Crystal; Symmetry; Functional; Bulk modulus B0 [GPa]
GdAgAl4Ge2; R-3m; SevenNet-l3i5 (machine-learned potential); 83
AuCoS2; P2/c, #13; PBEsol; 127